Ti_Se defect in a free-standing InSe monolayer
functional: rev-vdW-DF2
remark: the same atoms are lower as another defect; a lower bound, as the guest's own compounds aren't counted; not checked against measurements
formation energy when neutral (In-rich, with Ti from hcp Ti): 2.89 eV
formation energy when neutral (Se-rich, with Ti from hcp Ti): 3.78 eV